LaCuSe2 (P21/c) / r2SCAN+rVV10 / vib. free energy (50 K): 22 meV atom⁻¹ / vib. free energy (100 K): 16 meV atom⁻¹ / vib. free energy (200 K): -10 meV atom⁻¹ / vib. free energy (298 K): -48 meV atom⁻¹ / vib. free energy (600 K): -207 meV atom⁻¹ / vib. free energy (1000 K): -478 meV atom⁻¹
PtTl2Br2Cl4 (I4/mmm, tetragonal) / r2SCAN+rVV10 / vib. free energy (50 K): 22 meV atom⁻¹ / vib. free energy (100 K): 13 meV atom⁻¹ / vib. free energy (200 K): -17 meV atom⁻¹ / vib. free energy (298 K): -59 meV atom⁻¹ / vib. free energy (600 K): -230 meV atom⁻¹ / vib. free energy (1000 K): -516 meV atom⁻¹
In2Mg6N (Fm-3m, cubic) / DFT-r2SCAN / vib. free energy (50 K): 38 meV atom⁻¹ / vib. free energy (100 K): 35 meV atom⁻¹ / vib. free energy (200 K): 18 meV atom⁻¹ / vib. free energy (298 K): -8 meV atom⁻¹ / vib. free energy (600 K): -130 meV atom⁻¹ / vib. free energy (1000 K): -351 meV atom⁻¹
AlCuCOCl4 (P-1, triclinic) / r2SCAN+rVV10 / vib. free energy (50 K): 53 meV atom⁻¹ / vib. free energy (100 K): 48 meV atom⁻¹ / vib. free energy (200 K): 28 meV atom⁻¹ / vib. free energy (298 K): -1 meV atom⁻¹ / vib. free energy (600 K): -131 meV atom⁻¹ / vib. free energy (1000 K): -358 meV atom⁻¹